Simulation summary

Calculations on bromine in an interstitial position in anatase (TiO₂) (minimum-energy geometry along the jump path) with HSE06 (remark: not checked against measurements) yield a lowest principal value of the elastic dipole (positive if it expands the crystal) (charge -1, Fermi level at the valence band top) of 13.3 eV, a middle principal value of the elastic dipole (positive if it expands the crystal) (charge -1, Fermi level at the valence band top) of 28.7 eV and a highest principal value of the elastic dipole (positive if it expands the crystal) (charge -1, Fermi level at the valence band top) of 30.5 eV.

Calculations on a random distribution of interstitial fluorine in intermetallic Al₃Sc in Pm3̄m (12.0 defects per 100 lattice sites) with r²SCAN on PBEsol geometries (remark: the interstitials may not be on their most stable site; not fully relaxed) yield a rough share of the projected density of states at the Fermi level (on Sc) of 67 %, a rough share of the projected density of states at the Fermi level (on Al) of 30 % and a rough share of the projected density of states at the Fermi level (on F) of 2 %.

With PBE0-D3(BJ)//ωB97X-D3(BJ), we obtain for the reactant complex of the gas-phase abstraction Rh(EtCp)(CO)2 + H → Rh(cyclo[C(CHCH3)CHCHCHCH])(CO)2 + H2 (total electron spin 1/2) (remark: not checked against measurements) an enthalpy at 298 K relative to the separated reactants of -101.8 kJ/mol.

Calculations on the reaction Ni(CH2CHCH2)(Cp)* → Ni(CH2CCH2)(Cp)* + H* on Si-terminated NiSi2(111) precovered with 2.6 N(CH3)2 per nm² (1.15 nm² of surface per periodic cell) with rev-vdW-DF2 yield a C-H distance in the transition state (breaking bond) of 1.73 Å, a magnitude of the transition state's imaginary frequency (rigid slab) of 649 cm-1, a net Bader charge on the adsorbate in the transition state of -1.16 e and a zero-point correction to the forward barrier of -0.25 eV.

With optB88-vdW on rev-vdW-DF2 geometries, we obtain for an ordered monolayer of the phosphonic acid C7H9O3P (R-PO(OH)2 → RPO3H* + ½ H2, R = benzyl) on bare Rh(111) surface (Γ = 3.22 molecules nm⁻², 1/cell) (remark: this kind of calculation missed its lab check; such changes were mostly too negative; noisy by about 0.05 eV) a change in work function on coating of -1.08 eV.

With r²SCAN ΔSCF, we obtain for the zirconium-zirconium pair (Zr_Al–Zr_Al) in wurtzite AlN (charge -2, atom: N with 2 Al at 1.78 Å and 2 Zr at 2.10 to 2.26 Å, 2.1 Å from the defect) (remark: such values missed their lab check) a core-level N 1s binding-energy shift (relative to the perfect crystal) of -2.37 eV, an initial-state part of the N 1s shift (relative to the perfect crystal) of -1.94 eV and a final-state (screening) part of the N 1s shift (relative to the perfect crystal) of -0.43 eV.

With HSE06 ΔSCF on r²SCAN+rVV10 geometries, we obtain for a surface Y atom (bonded to 5 O, and to O of the adsorbate; 1.2 Å below the adsorbate-free surface's top heavy atom; one of 2 alike) beside intact adsorbed HCOOH on bare bixbyite Y2O3(111) (coverage 0.52 per nm²) (remark: its lab check passed, but had no case like this; at best metastable, as a reacted form is lower; less sure for a transition metal in a compound) a core-level Y 3d5/2 binding-energy shift (relative to the substrate's own line) of 0.24 eV.

With r²SCAN+rVV10, we obtain for a loss peak (mostly the O-H stretch of hydrogen-bonded OH bonded to two Hf) in the infrared difference spectrum (after less before, reacting groups only, field normal to the surface, 20 cm-1 line width) of the step O-H* + GaEt3 → O-GaEt2* + C2H6 on hydroxylated m-HfO₂(1̄11) (2.3 terminal OH and 2.3 μ-OH per nm²) (cell covering 1.3 square nanometres) (remark: such values missed their lab check in r2SCAN+rVV10; the product may have lower forms) a harmonic wavenumber of 3112 cm-1.

With PBEsol, we obtain for a Zn monomer on W(110) (remark: the same calculation in r2SCAN+rVV10 missed its lab check on barriers) a hopping diffusion barrier in the easiest direction of 0.294 eV.

With rev-vdW-DF2, we obtain for the reaction SiH3N(CH3)2* → SiH2N(CH3)2* + H* on Si-terminated C54-TiSi2(111) precovered with 1.7 C6H6 per nm² (1.82 nm² cell) (remark: this method missed its lab check on clean surfaces' barriers; any barrier to entering the layer is left out) an energy of the transition state relative to the gas-phase reactant of -1.01 eV.

Calculations on a single Co adatom on Mo(110) with Ag in a quarter of its top layer with r²SCAN+rVV10 (remark: functionals disagree on its spin; the added element's arrangement is assumed) yield an energy change on exchange with a surface atom of -0.994 eV.

With HISS, we obtain for the vacancy-calcium pair (V_Ga–Ca_Ga) in monoclinic Ga₂O₃ (first Ga site 4-coordinate by O, mean 1.84 Å, second Ga site 6-coordinate by O, mean 2.00 Å, spin-only moments 2 μB (charge 0) and 1 μB (charge -1)) (remark: the same atoms are lower as another defect; the host also self-traps holes; such values missed their lab check) an emission width at 0 K (hole capture at charge -1) of 0.56 eV.

With optB88-vdW//rev-vdW-DF2, we obtain for the reaction HCl* + O* → OH* + Cl* on Si-terminated ZrSi2(021) (axes c < a < b) (remark: not checked against measurements) a reaction energy (each species adsorbed separately) of -1.30 eV.

Calculations on one impact of a neutral 5 eV Cl atom on rearranged form of amorphous SiO2 with F (incident along the normal, on a line that passes 0.56 Å from F 1.4 Å below the top and 0.92 Å from Si 2.3 Å below the top, slab at 0 K, at the moment of the greatest force on the projectile) with r²SCAN molecular dynamics (remark: the total energy wasn't well conserved; one trajectory, not a mean; a learned potential made the glass) yield a kinetic energy of the projectile of 1.76 eV.

With r²SCAN with a full core hole, we obtain for an O atom (neighbours Ga at 1.85 Å (which has 4 O), Zn at 1.89 Å (4 O), Zn at 1.92 Å (4 O)) in a-InGaZnO (In:Ga:Zn = 1:1:4) (defect-free quenched configuration #5, spectral broadening 1 eV, measured ZnO peak used as the energy calibration standard) (remark: such values missed their lab check; a learned potential made the glass) an onset of the O K-edge absorption (where the cross-section reaches 0.25 Mb) of 532.29 eV, a centroid of the O K-edge absorption (over 528 to 548 eV) of 538.71 eV, a peak energy of the O K-edge absorption (1st of 3 peaks) of 535.7 eV, a peak energy of the O K-edge absorption (2nd of 3 peaks) of 543.6 eV and a peak energy of the O K-edge absorption (3rd of 3 peaks) of 546.5 eV.

With r²SCAN+rVV10, we obtain for an O vacancy at the 180° domain wall on (010) in polar orthorhombic (Pca2₁) Hf₀.₅Zr₀.₅O₂ (with the tetragonal pattern kept and the polar layers in register, cations ordered in planes that alternate along c, at -2% biaxial strain across the polar axis, charge 0, defect at (0.25, 0.75, 0.25) of the non-polar parent's cell, 3-fold O site, one defect per 53 Å² of wall, wall moving with oxygen staying in its cation tetrahedron) (remark: not checked against measurements) a barrier for the wall to step through the defect (easier direction) of 0.110 eV, a barrier for the wall to step through the defect (harder direction) of 0.195 eV, a highest overall climb for the wall to pass the defect (easier direction) of 0.255 eV, a highest overall climb for the wall to pass the defect (harder direction) of 0.293 eV and a barrier for the same area of wall without the defect of 0.115 eV.